When the vacancy–vacancy complex (V_Hf–V_O) in ordered Hf₀.₅Zr₀.₅O₂ (space group Pc, no. 7) (polar orthorhombic phase, Hf and Zr in alternate (001) planes, charge -1, spin 1/2, on the O site with 2 Hf and 1 Zr at a mean 2.11 Å, about C1 symmetry, nucleus: Zr with 7 O at 2.10 to 2.25 Å, 2.1 Å from the atom with the most spin) is calculated with DD-PBE0 on HSE06 geometries (remark: this charge is never the stable one), the quadrupole coupling eQVzz/h of ⁹¹Zr is -28.9 MHz and the net spin on the atom (in its Voronoi cell) is -0.007 electrons.